{"compound": "α-cristobalite SiO2(101) with 4.9 single silanols per nm²", "system": "band of the Si-O stretch of OH bonded to Hf and Si (mixed with the motion of the slab's own bonds; one mode per cell) at the reacting site after the step B-O-H* + Hf(NMe2)4 → B-O-Hf(NMe2)3* + HNMe2 (earlier: BCl3 binds at O-H and loses Cl as HCl, then H2O replaces the grafted group's Cl with OH, releasing HCl (twice)), 1.6 nm² cell", "method": "r2SCAN+rVV10", "remark": "the product may have lower forms", "mean length of the stretching bonds [Å]": 1.653, "Cartesian force constant between the bond's two atoms (along the bond) [eV/Å²]": 21.5, "share of the named motion in the band [%]": 71}
{"compound": "a-Si3N4 surface (4.3 NH2 nm⁻², 4.3 NH nm⁻²)", "system": "band of the symmetric N-C stretch of CH3 bonded to N (the lower in wavenumber of 2 such; one mode per cell) at the reacting site after the step N-H* + Hf(NMe2)4 → N-Hf(NMe2)3* + HNMe2, 1.2 nm² cell", "method": "r2SCAN+rVV10", "remark": "one small patch, and a learned potential made the glass; the product may have lower forms", "mean length of the stretching bonds [Å]": 1.480, "Cartesian force constant between the bond's two atoms (along the bond) [eV/Å²]": 17.1}
{"compound": "hydroxylated monoclinic HfO2(001), with 7.6 bridging OH per nm²", "system": "band of the O-H stretch of hydrogen-bonded OH bonded to two Hf (the lower in wavenumber of 2 such; one mode per cell) at the reacting site after the step O-H* + (O)2HfCl2* → (O)3HfCl* + HCl (earlier: HfCl4 binds at O-H and loses Cl as HCl, then the grafted group loses Cl as HCl to another O-H; one surface proton had also moved), 1.1 nm² cell", "method": "PBEsol", "remark": "the product may have lower forms", "mean length of the stretching bonds [Å]": 1.036}